First-principles data

| Compound | Space group | Method | Result |
|---|---|---|---|
| In₄SnGeSe₈ | R3m, rhombohedral | r²SCAN+rVV10 | bulk modulus 49 GPa |
| Mg5Rh | C2/m | DFT (r2SCAN) | interband ε2 (3 eV) 10; interband ε2 (5 eV) 2.6 |
| Ca2Pd4GeSi3 | P-4m2 | DFT (r2SCAN) | states at the Fermi level per eV per atom of its element (Ca 3d) 0.36; states at the Fermi level per eV per atom of its element (Pd 4d) 0.27; states at the Fermi level per eV per atom of its element (Ge 4s) 0.075; states at the Fermi level per eV per atom of its element (Ge 4p) 0.37; states at the Fermi level per eV per atom of its element (Si 3p) 0.52 |
| Y2AuGa | P21/m | DFT (r2SCAN) | elastic constant (C46) -1.3 GPa |
| K₃OCl | Pnma, orthorhombic | hybrid DFT (HSE06) | calculated band gap 2.4 eV |
| Ca₈LaPd₆ | R3̄, rhombohedral | DFT (r2SCAN) | unscreened plasma energy of free electrons 2.50 eV; lowest plasmon 9.46 eV; plasmonic quality −ε1/ε2 at 633 nm 0.58; sunlight absorbed by an opaque piece 41 %; daylight through a 10 nm film 46 %; width of hyperbolic range 0.00 eV |
| PbCd₂Ni₆Te₃O₁₈ | P6₃/m, hexagonal | r²SCAN+U shifted to the HSE06 gap | onset of direct absorption at 1 per μm 3.86 eV; calculated onset above band gap 0.34 eV; onset of direct absorption at 10 per μm 4.55 eV; direct absorption at 589 nm 0.00 per μm; efficiency of an ideal solar cell 0.5 μm thick by direct absorption 0.3 % |
| Tl₃Bi₂InS₆ | C2/m, monoclinic | r²SCAN+rVV10 | electron effective mass 0.24 m_e |
| CaY₃Ag₄ | P4/mmm, tetragonal | DFT (r2SCAN) | shear modulus 26.7 GPa; Young's modulus 70.2 GPa; Poisson ratio 0.32; density 6.38 g/cm³; hydrostatic bulk modulus 63.3 GPa; universal anisotropy index 0.13 |
| TaPd12Zn3 | P4/mmm | DFT (r2SCAN) | formation energy -0.4 eV/atom |
| Ba₃SrSi₂O₈ | P3̄m1, trigonal | r²SCAN shifted to the HSE06 gap | refractive index at 589 nm (across c) 1.78; refractive index at 589 nm (along c) 1.82 |
| RbZnMnCl₅ | C2/c, monoclinic | r²SCAN+U+rVV10 | energy above hull 15 meV/atom; density 3.02 g/cm³ |
| Sc2RuSi2 | P4/mbm | DFT (r2SCAN) | mean Bader charge (Sc) 1.54 e; mean Bader charge (Ru) -1.09 e; mean Bader charge (Si) -0.99 e |
| zinc diselenite | Pbcn, orthorhombic | DFT (r2SCAN) | field gradient Vzz (Zn) -1.95 ×10²¹ V/m²; field gradient's asymmetry (Zn) 0.20; quadrupole coupling size (Zn) 5.76 MHz; highest NQR line (Zn) 1.71 MHz; field gradient Vzz (Se) -36.8 ×10²¹ V/m²; field gradient's asymmetry (Se) 0.47 |
| Li3AuS2 | Ibam | DFT (r2SCAN) | elastic constant (C44) 19.7 GPa; elastic constant (C55) 19.9 GPa; elastic constant (C66) 38.1 GPa |
| LaPd₄Ag | F4̄3m, cubic | DFT (r2SCAN) | bulk modulus 126 GPa |
| Sc₂NiRh₃ | R3̄m, rhombohedral | DFT (r2SCAN) | permittivity at 633 nm (ε1) -10; permittivity at 633 nm (ε2) 36 |
| MgZr₃Ru₂ | P4/mmm, tetragonal | DFT (r2SCAN) | formation energy -0.4 eV/atom |
| Ti₄Co₃Pd | R3̄m, rhombohedral | DFT (r2SCAN) | site moments (Pd) -0.09 μB |
| Mg₃Pd₂Cu | Cmmm, orthorhombic | DFT (r2SCAN) | nearest neighbours (Mg–Pd) 2.71 Å; nearest neighbours (Mg–Cu) 2.73 Å |
| NaCd₂Zn₂P₃ | R3̄m, rhombohedral | DFT (r2SCAN) | field gradient Vzz (Na) -0.195 ×10²¹ V/m²; field gradient's asymmetry (Na) 0.00; quadrupole coupling size (Na) 0.490 MHz; highest NQR line (Na) 0.245 MHz; field gradient Vzz (Cd) -5.41 ×10²¹ V/m²; field gradient's asymmetry (Cd) 0.00 |
| Y₂Rh₁₂Ge₇ | P6̄, hexagonal | DFT (r2SCAN) | states at the Fermi level per eV per atom of its element (Y 4d) 0.26; states at the Fermi level per eV per atom of its element (Rh 4d) 0.38; states at the Fermi level per eV per atom of its element (Ge 4s) 0.027; states at the Fermi level per eV per atom of its element (Ge 4p) 0.19 |
| YZrSbO₆ | P3̄1c, trigonal | r²SCAN shifted to the HSE06 gap | onset of direct absorption at 1 per μm 5.58 eV; calculated onset above band gap 0.13 eV; onset of direct absorption at 10 per μm 5.97 eV; direct absorption at 589 nm 0.00 per μm; efficiency of an ideal solar cell 0.5 μm thick by direct absorption 0.0 % |
| MgZn2Cl6 | Ibam | r²SCAN+rVV10 | quadrupole coupling size (Zn) 4.77 MHz; highest NQR line (Zn) 1.30 MHz |